Calculated properties

At the B2GP-PLYP-D3(BJ)//ωB97X-D3(BJ) level, gaseous Ru(CO)(N2)⁺ (quartet, cation of: carbonyl(dinitrogen)ruthenium) shows a ΔE$_{elec}$ (doublet − quartet) of 0.28 eV.
According to B2GP-PLYP-D3(BJ)//ωB97X-D3(BJ), gaseous RhF6 (name: rhodium hexafluoride) (remark: the doublet is spin-contaminated, so the true gap may differ much) has a ΔE$_{elec}$ (doublet − quartet) of 0.39 eV.
According to ωB97M-V//ωB97X-D3(BJ), gaseous NiCl(OH)⁺ (quartet, cation of: chloro(hydroxo)nickel) (remark: the doublet is spin-contaminated, so the true gap may differ much) has a ΔE$_{elec}$ (doublet − quartet) of 0.19 eV.
At the PBE0-D3(BJ)//ωB97X-D3(BJ) level, gaseous Co(EtCp)H (name: (ethylcyclopentadienyl)hydridocobalt) (remark: the doublet is spin-contaminated, so the true gap may differ much) shows a ΔE$_{elec}$ (doublet − quartet) of 0.65 eV.
According to PBE0-D3(BJ)//ωB97X-D3(BJ), gaseous PtO⁺ (quartet, cation of: platinum monoxide) (remark: the doublet is spin-contaminated, so the true gap may differ much) has a ΔE$_{elec}$ (doublet − quartet) of 0.25 eV.
According to B2GP-PLYP-D3(BJ)//ωB97X-D3(BJ), gaseous VO(OMe)⁻ (quartet, anion of: methoxooxovanadium) (remark: the doublet is spin-contaminated, so the true gap may differ much) has a ΔE$_{elec}$ (doublet − quartet) of 0.42 eV.
According to ωB97M-V//ωB97X-D3(BJ), gaseous Ti(NEt2) (name: (diethylamido)titanium) (remark: the doublet is spin-contaminated, so the true gap may differ much; a ground state's spin is unsure) has a ΔE$_{elec}$ (doublet − quartet) of 0.12 eV.
At the ωB97M-V//ωB97X-D3(BJ) level, gaseous Ti(OH) (name: hydroxotitanium) (remark: the doublet is spin-contaminated, so the true gap may differ much; a ground state's spin is unsure) shows a ΔE$_{elec}$ (doublet − quartet) of 0.05 eV.
According to ωB97M-V//ωB97X-D3(BJ), gaseous W(CO)2(NH3)⁺ (quartet, cation of: amminedicarbonyltungsten) has a ΔE$_{elec}$ (doublet − quartet) of 0.27 eV.
According to r2SCAN-D4//ωB97X-D3(BJ), gaseous Ta(SH)⁻ (quartet, anion of: (sulfanyl)tantalum) (remark: the doublet is spin-contaminated, so the true gap may differ much) has a ΔE$_{elec}$ (doublet − quartet) of 0.42 eV.
At the ωB97M-V//ωB97X-D3(BJ) level, gaseous Fe(NO) (name: nitrosyliron) (remark: the doublet is spin-contaminated, so the true gap may differ much; a ground state's spin is unsure; spin-contaminated) shows a ΔE$_{elec}$ (doublet − quartet) of -0.10 eV.
According to B2GP-PLYP-D3(BJ)//ωB97X-D3(BJ), gaseous Fe(C4H6)(CO)⁻ (quartet, anion of: (butadiene)(carbonyl)iron) (remark: the doublet is spin-contaminated, so the true gap may differ much; spin-contaminated) has a ΔE$_{elec}$ (doublet − quartet) of 0.21 eV.
According to r2SCAN-D4//ωB97X-D3(BJ), gaseous WCl3 (name: tungsten trichloride) (remark: the doublet is spin-contaminated, so the true gap may differ much) has a ΔE$_{elec}$ (doublet − quartet) of 0.42 eV.
According to r2SCAN-D4//ωB97X-D3(BJ), gaseous TaBr2 (name: tantalum dibromide) (remark: the doublet is spin-contaminated, so the true gap may differ much; a ground state's spin is unsure) has a ΔE$_{elec}$ (doublet − quartet) of 0.17 eV.
According to PBE0-D3(BJ)//ωB97X-D3(BJ), gaseous MoCp(allyl)⁺ (quartet, cation of: (allyl)(cyclopentadienyl)molybdenum) (remark: a ground state's spin is unsure) has a ΔE$_{elec}$ (doublet − quartet) of 0.04 eV.
According to r2SCAN-D4//ωB97X-D3(BJ), gaseous Nb(NtBu) (name: (tert-butylimido)niobium) (remark: the doublet is spin-contaminated, so the true gap may differ much) has a ΔE$_{elec}$ (doublet − quartet) of 0.30 eV.